palladium rhodium selenide (PdRhSe4) (P2/m) by r2SCAN+rVV10 -> unscreened free-carrier plasma energy ħω_p 3.93 eV, minimum unscreened ħω_p over polarizations 3.15 eV, first (lowest) plasmon energy 6.10 eV, solar absorptance α_s (opaque) 41 %, luminous transmittance of a 10 nm thick film 20 %, hyperbolic bandwidth 0.00 eV
Cu2ZrTeSe2 (C2/m) by r²SCAN -> hole eff. mass (b direction) 0.21 m_e, m*_h (11° off [10−1]) 1.0 m_e, valence-band hole effective mass at an angle of 30° to the reciprocal axis c* 1.3 m_e
sodium barium titanium selenide (Na2BaTiSe4) (I-42m) by r2SCAN+rVV10 -> electron density-of-states effective mass 1.8 m_e, conduction band effective density of states N_c at room temperature 6e+19 cm⁻³, splitting between the lowest and second-lowest conduction bands 0.10 eV, hole effective mass 1.1 m_e, m*_DOS,h 0.98 m_e, N_V (300 K) 2.4e+19 cm⁻³
C7H15NO10Zn (P-1) by r2SCAN+rVV10 -> electron density-of-states effective mass 8.1 m_e, conduction band effective density of states N_c at room temperature 5.8e+20 cm⁻³, splitting between the lowest and second-lowest conduction bands 0.10 eV, hole effective mass 16 m_e, m*_DOS,h 16 m_e, N_V (300 K) 1.5e+21 cm⁻³
Mg3PdPt2 (P4/mmm) by r²SCAN -> EFG V_zz (Pd) 6.69 ×10²¹ V/m², η_Q(Pd) 0.00, Pd quadrupolar coupling constant C_Q (absolute value) 107 MHz, frequency of the uppermost Pd NQR line 32.0 MHz
CH3CeO7S (P4_3) by r2SCAN+U -> EFG V_zz (C) 4.44 ×10²¹ V/m², η_Q(C) 0.55, EFG V_zz (S) 0.78 ×10²¹ V/m², η_Q(S) 0.72, S quadrupolar coupling constant C_Q (absolute value) 1.30 MHz, frequency of the uppermost S NQR line 0.705 MHz
Ni3In4 intermetallic (C2/m) by r²SCAN -> Drude plasma frequency 5.41 eV, root-mean-square Fermi velocity 6.43 ×10⁵ m/s, electrical resistivity times electron MFP 11.3 ×10⁻¹⁶ Ω m², minimum plasma frequency 4.64 eV, largest intraband plasma frequency 6.31 eV, ρ × λ (best axis) 8.83 ×10⁻¹⁶ Ω m²
Hf2ZrPt intermetallic (P4/mmm) by r²SCAN -> ρλ along the worst axis 16.4 ×10⁻¹⁶ Ω m²